DFT results

Mo2IrGe2 (P4/mbm) by PBEsol -> electronic density of states near the Fermi level (within about 0.2 eV) 0.948 states/eV per atom
KNaBeGeCl6 (R3), biaxially strained by +2% in the (0001) plane, cell otherwise fixed by PBEsol -> strain energy per atom 0.859 meV/atom, average in-plane stress (tensile positive) 0.629 GPa
MoPd3Rh5 (Imm2) by optB88-vdW -> electronic density of states near the Fermi level (within about 0.2 eV) 1.030 states/eV per atom
IrCu15 (P-6m2) by HSE12s -> electronic density of states near the Fermi level (within about 0.4 eV) 0.287 states/eV per atom
SrNi3O4 (Cmmm), at the lattice parameters of SrCu3O4 by r2SCAN-L -> electronic density of states near the Fermi level (within about 0.2 eV) 0.495 states/eV per atom, spin polarization near the Fermi level -92.21 %, maximum local spin moment 1.095 Bohr magnetons
Cs2UO4 (I4/mmm), +1.5% isotropic strain within the (001) plane by optB88-vdW -> strain energy per atom 4.007 meV/atom, average in-plane stress (tensile positive) 2.159 GPa
ordered Cd0.2Hg0.8Se (I-4), -3% isotropic strain within the (001) plane by N12 -> atomic volume 28.8 Å³ per atom
SiS2 (P2_1/c) by HSE06 -> theoretical minimum direct band gap 4.172 eV
ZnGeO3 (R32) by r2SCAN -> crystal density 6.324 g cm⁻³, mean NN distance 1.920 angstrom, a 5.043 angstrom, length of lattice vector c 13.31 angstrom, ⟨d⟩ from the Zn site to its 6 NNs 2.119 angstrom
CdSb2 (Pa-3) by HSE06 -> theoretical energy gap 0.00 eV
inverse perovskite Ti3AlN, -3% isotropic strain within the (111) plane by SCAN+rVV10 -> atomic volume 13.5 Å³ per atom
Ti7C2N5 (C2/m), at 8 GPa by LDA -> atomic volume 9.1 Å³ per atom
MnNi7 (I4/mmm) by MEAM (force field) (remark: without LO-TO splitting) -> maximum zone-center phonon frequency (no LO-TO splitting) 316 cm-1
CoAu7 (I4/mmm) by EAM (force field) (remark: not the ground state) -> K_0 174 GPa
Ag2InBi3 (Amm2), +1.5% isotropic strain within the (001) plane by MGGAC -> electronic density of states near the Fermi level (within about 0.2 eV) 0.405 states/eV per atom
V6Ga2C (I4/mmm) by PET-MAD-S 1.6 (machine-learned potential) -> formation energy -0.35 eV per atom
rhombohedral Ba2BiTaO6 by vdW-DF-cx -> energy at which optical absorption first reaches 10 per micrometre 3.194 eV, reflectance (589 nm) 19.41 %, n at 589 nm 2.575, imaginary part of the refractive index at 589 nm 0.000, n at 193 nm 1.779, imaginary part of the refractive index at 193 nm 1.327
Pb4SnS4Te (I4mm) by PET-OMAD-S (machine-learned potential) -> lowest ω_opt(Γ) (< 0 if imaginary) -67.79 cm-1
Mg2Ni2Al (Immm) by LDA -> electronic density of states near the Fermi level (within about 0.2 eV) 0.439 states/eV per atom
BiTeCl, 2D slab by r2SCAN (remark: doubtful) -> VBM depth below vacuum 6.17 eV
PbCuF4 (C2/m) by PBEsol+SOC -> maximum local spin moment 0.672 Bohr magnetons, maximum on-site orbital magnetic moment (absolute value) 0.041 Bohr magnetons
V3MnGa2C2 (P-3m1), P-3m1 order with 17% unlike pairs by PBEsol+DMFT -> maximum long-time d-shell magnetic moment in the paramagnetic phase 1.656 Bohr magnetons, largest instantaneous d-electron local moment 2.477 Bohr magnetons
La6BiSe8 (Fm-3m) by PBEsol -> K_0 64 GPa
Mg3TeSe2 (Immm) by WC (remark: without LO-TO splitting) -> maximum zone-center phonon frequency (no LO-TO splitting) 261 cm-1
PrTeCl (P4/nmm) by PBEsol -> atomic volume 26.2 Å³ per atom
YSc2P3 (I4/mmm) by vdW-DF-cx -> electronic density of states near the Fermi level (within about 0.2 eV) 0.126 states/eV per atom
LaCoAuGa2 (P4/nmm) by WC (remark: doubtful: it includes the strain energy of another functional's geometry) -> formation energy -0.50 eV per atom
GeTa2C2Sn (I-4m2) by r2SCAN (remark: doubtful: it includes the strain energy of another functional's geometry) -> formation energy 0.65 eV per atom
HfMn2Zn3 (P4/mmm), on the lattice of HfTi2Zn3 by HSE06 -> electronic density of states near the Fermi level (within about 0.2 eV) 0.364 states/eV per atom, spin polarization near the Fermi level -2.28 %, elastic constant C13 74.20 GPa, elastic constant C33 123.4 GPa, elastic constant C44 83.83 GPa, maximum local spin moment 4.327 Bohr magnetons
GdInS2 (R-3m) by MS-B86bl -> average electron effective mass 2.10 m0
Rb2SeCl6 (Fm-3m) by r2SCAN -> theoretical minimum direct band gap 2.900 eV
Y3ScO6 (R-3), under uniaxial strain of +4.5% in the [0001] direction by MACE-MPA-0 (machine-learned potential) -> atomic volume 14.7 Å³ per atom